Computed values

Task: estimate the HSE06 hybrid DFT result for Ni2SnSb in P-6m2 (remark: without LO-TO splitting).
Answer: top zone-centre optical mode 259 cm-1

Task: estimate the SevenNet-l3i5 (machine-learned potential) result for Sc2PdCu2 in I4/mmm.
Answer: enthalpy of formation -0.55 eV atom⁻¹